| compound | symmetry | system | method | result |
|---|---|---|---|---|
| Ni5Pd3PtFe3 | Pm, #6 | Fe_Pd[0] (next to 4 Fe, 3 Ni, 3 Pd and 2 Pt), simulation box of 24 atoms | r2SCAN | electronic DOS in a window of about ±0.4 eV centered on the Fermi energy 0.634 states/eV per atom; spin polarisation of the electronic states near the Fermi level -55.63 %; total spin moment ms of the cell 32.7 μ_B; maximum local spin moment 3.374 μ_B |
| V6NbTa3Si6 | Amm2, #38 | - | r2SCAN | electronic DOS in a window of about ±0.4 eV centered on the Fermi energy 0.612 states/eV per atom |
| Ti4VAl2C3 | R3m | Si substituting for C (site 2 of 3), 1 in 12 | BEEF-vdW | electronic DOS in a window of about ±0.4 eV centered on the Fermi energy 0.452 states/eV per atom |
| In5AgY3 | P31m, #157 | v_In[0] (9-fold site), simulation box of 27 atoms | r²SCAN+SOC | electronic DOS in a window of about ±0.4 eV centered on the Fermi energy 0.435 states/eV per atom |
| V2CSi | P6_3/mmc, #194 | C_Si[0], simulation box of 32 atoms | r2SCAN | electronic DOS in a window of about ±0.4 eV centered on the Fermi energy 0.545 states/eV per atom |
| Ti2NbTa3C6 | P3m1, #156 | v_Ti[0] (site 1 of 2), simulation box of 48 atoms | HSE06 | electronic DOS in a window of about ±0.4 eV centered on the Fermi energy 0.221 states/eV per atom |
| Al8V4Sc | I4/mmm, #139 | Si_Al (10-fold site), 1 in every 16 substituted | TM | electronic DOS in a window of about ±0.4 eV centered on the Fermi energy 0.649 states/eV per atom |
| CrHf4N3 | P6_3/mmc, #194 | Ti_Hf (3-fold site), x_Ti = 4.17% | TASK | electronic DOS in a window of about ±0.4 eV centered on the Fermi energy 0.374 states/eV per atom; spin polarisation of the electronic states near the Fermi level 18.55 %; total spin moment ms of the cell 16.33 μ_B; maximum local spin moment 3.417 μ_B |
| Cr2Ti | Fd-3m, #227 | - | SOGGA | electronic DOS in a window of about ±0.4 eV centered on the Fermi energy 0.646 states/eV per atom |
| Zr3In2Al | P4/mmm | - | r2SCAN | electronic DOS in a window of about ±0.4 eV centered on the Fermi energy 0.633 states/eV per atom |
| IrRuMoW | Pmmm, #47 | v_Ir[0], simulation box of 32 atoms | SG4 | electronic DOS in a window of about ±0.4 eV centered on the Fermi energy 0.787 states/eV per atom |
| W2V5Ti | I4/mmm, #139 | Zr_Ti, 1 in every 4 substituted | r2SCAN | electronic DOS in a window of about ±0.4 eV centered on the Fermi energy 1.343 states/eV per atom |